First-principles data

Q: What does r2SCAN meta-GGA give for Na₅LiC₆ (Imm2)?
A: The highest zone-centre vibration of the computed cell is 1920 cm⁻¹ and the energy of mixing from LiC and NaC in the Immm structure is 23.84 meV/atom.

Q: What does GFN1-xTB (tight binding) give for In4As3P (P-43m)?
A: The highest zone-centre vibration of the computed cell is 319.7 cm⁻¹ and the energy of mixing from InAs and InP in the F-43m structure is -18.67 meV/atom.

Q: What does DFT (PBEsol) give for Al2GaBNP3 (Amm2)?
A: The highest zone-centre vibration of the computed cell is 719.7 cm⁻¹ and the energy of mixing from Ga3BNP3 and Al3BNP3 in the Amm2 structure is 24.75 meV/atom.

Task: estimate the DFT (PBEsol) result for ordered PbSe₀.₂₅S₀.₇₅ (Pm3̄m).
Answer: highest zone-centre vibration of the computed cell 113.3 cm⁻¹ and energy of mixing from PbS and PbSe in the Fm-3m structure 10.30 meV/atom

Q: What does DFT (PBEsol) give for Sr2HfTiO6 (Fm-3m)?
A: The highest zone-centre vibration of the computed cell is 855.1 cm⁻¹.

Q: What does PET-OMat-S+D3(BJ) (machine-learned potential) give for GeHf₃Sn₂N₈ (Pm)?
A: The highest zone-centre vibration of the computed cell is 832.5 cm⁻¹.

Task: estimate the PET-MAD-S 1.6 (machine-learned potential) result for SnGeSc₂Te₅ (Cm).
Answer: highest zone-centre vibration of the computed cell 210.7 cm⁻¹

Task: estimate the DFT-LDA result for a 2D sheet of WSeS.
Answer: highest zone-centre vibration of the computed cell 415.8 cm⁻¹

Q: What does PET-OMat-S (machine-learned potential) give for Sc₂AlB₅N₈ (Cm)?
A: The highest zone-centre vibration of the computed cell is 1314 cm⁻¹.

Task: estimate the PET-OMAD-S (machine-learned potential) result for Tl2Ga2Se2TeS (Fmm2).
Answer: highest zone-centre vibration of the computed cell 321.9 cm⁻¹

Task: estimate the DFT (PBEsol) result for PbZrO₃ (P4mm).
Answer: highest zone-centre vibration of the computed cell 801.3 cm⁻¹

Q: What does DFT (PBEsol) give for ordered Ba₀.₅Sr₀.₅Te (P4/mmm)?
A: The highest zone-centre vibration of the computed cell is 121.7 cm⁻¹ and the energy of mixing from BaTe and SrTe in the Fm-3m structure is 22.88 meV/atom.

Q: What does PET-OMat-S (machine-learned potential) give for Ga2Sb2SeSTe4 (Imm2)?
A: The highest zone-centre vibration of the computed cell is 182.3 cm⁻¹.

Task: estimate the PET-MAD-S 1.6 (machine-learned potential) result for CuPt-ordered InAlP2 (R3m).
Answer: highest zone-centre vibration of the computed cell 413.4 cm⁻¹

Q: What does GFN1-xTB (tight binding) give for ZrSe₂ (P2₁/c)?
A: The highest zone-centre vibration of the computed cell is 235.6 cm⁻¹.

Q: What does DFT-LDA give for PbSnSe₂ (Pmm2)?
A: The highest zone-centre vibration of the computed cell is 142.0 cm⁻¹.

Q: What does DFT (PBEsol) give for ordered Hf₀.₂₅Ti₀.₇₅O₂ (I4̄2m)?
A: The highest zone-centre vibration of the computed cell is 788.8 cm⁻¹.

Task: estimate the MACE-MPA-0 (machine-learned potential) result for K₃RbPd₆Te₈ (C2).
Answer: highest zone-centre vibration of the computed cell 183.2 cm⁻¹ and energy of mixing from Rb2Pd3Te4 and K2Pd3Te4 in the Fddd structure 0.814 meV/atom

Q: What does PET-MAD-S 1.6 (machine-learned potential) give for Si₂GeC (P4̄m2)?
A: The highest zone-centre vibration of the computed cell is 650.9 cm⁻¹.

Q: What does rigid-ion Morse (force field) give for ordered Mg₀.₇₅Zn₀.₂₅O (Pm3̄m)?
A: The highest zone-centre vibration of the computed cell is 654.4 cm⁻¹ and the energy of mixing from ZnO and MgO in the Fm-3m structure is 2.529 meV/atom.

Task: estimate the DFT (PBE) result for Mg₃SiGe₂N₆ (P31m).
Answer: highest zone-centre vibration of the computed cell 969.1 cm⁻¹ and energy of mixing from MgGeN2 and MgSiN2 in the P3m1 structure -7.252 meV/atom

Task: estimate the r2SCAN meta-GGA result for Li3PSeS3 (Cm).
Answer: highest zone-centre vibration of the computed cell 533.4 cm⁻¹ and energy of mixing from Li3PS4 and Li3PSe4 in the I-42m structure 2.675 meV/atom

Task: estimate the PET-OMat-S (machine-learned potential) result for Ta₆SnPb (Pm3̄).
Answer: highest zone-centre vibration of the computed cell 197.8 cm⁻¹

Task: estimate the MACE-MPA-0+D3(BJ) (machine-learned potential) result for In2Ga2TeS3 (R3m).
Answer: highest zone-centre vibration of the computed cell 304.3 cm⁻¹

Task: estimate the r2SCAN+SOC result for rock-salt PbSe (Fm-3m).
Answer: highest zone-centre vibration of the computed cell 76.02 cm⁻¹

Q: What does PET-MAD-S 1.6 (machine-learned potential) give for Mg₃Al (P6₃/mmc)?
A: The highest zone-centre vibration of the computed cell is 286.0 cm⁻¹.

Q: What does DFT (PBE) give for rhombohedral LaGaO₃ (R3̄c)?
A: The highest zone-centre vibration of the computed cell is 664.6 cm⁻¹.

Task: estimate the PET-OMAD-S (machine-learned potential) result for Ta₃NbC₂N₂ (I4/mmm).
Answer: highest zone-centre vibration of the computed cell 627.0 cm⁻¹ and energy of mixing from Nb2CN and Ta2CN in the P4/mmm structure 2.099 meV/atom

Q: What does PET-OMAD-S+D3(BJ) (machine-learned potential) give for gray Se (remark: doubtful: it relaxed to a cell whose proportions differ from the given one's by over 8%)?
A: The highest zone-centre vibration of the computed cell is 226.8 cm⁻¹.

Q: What does DFT-LDA give for In₄SbAsP₂ (P4̄2m)?
A: The highest zone-centre vibration of the computed cell is 301.7 cm⁻¹ and the energy of mixing from In4AsP3 and In4Sb3As in the P-43m structure is 26.45 meV/atom.

Task: estimate the MACE-MPA-0 (machine-learned potential) result for Si₂GeO₆ (C2).
Answer: highest zone-centre vibration of the computed cell 1084 cm⁻¹ and energy of mixing from SiO2 and GeO2 in the P3221 structure 8.071 meV/atom

Task: estimate the PET-OMat-S (machine-learned potential) result for Nb₆AlSn (Pm3̄).
Answer: highest zone-centre vibration of the computed cell 269.2 cm⁻¹